Computed values

## VRuPtAu (Pmmm), -3% biaxial strain in the (100) plane
PBEsol results
remark: without LO-TO splitting
highest optical phonon frequency at Γ: 242 cm^-1

## PbSnTe2 (R3m)
HSE06 results
atomic volume: 35 Å3/atom

## F6Li2Ti (P-31m)
HSE06 results
calculated direct band gap: 6.982 eV

## BiKO8W2 (I-4)
PBEsol results
remark: without LO-TO splitting
highest optical phonon frequency at Γ: 907 cm^-1

## F6RbTc (Fm-3m)
r2SCAN results
theoretical density: 2.413 g cm⁻³
mean nearest-neighbour (NN) spacing: 1.991 Å
a: 9.355 Å

## Cl2KN4Na3 (Cm)
r2SCAN results
theoretical density: 2.125 g cm⁻³
mean nearest-neighbour (NN) spacing: 2.020 Å
a: 13.84 Å
lattice parameter b: 3.855 Å
length of lattice vector c: 6.916 Å
β (conventional cell): 95.17 degrees

## CdHg2MgTe4 (P-42m)
revTPSS results
calculated direct band gap: 0.477 eV

## HfN2Zn (I41/amd)
PET-OMat-S (machine-learned potential) results
bulk modulus: 179 GPa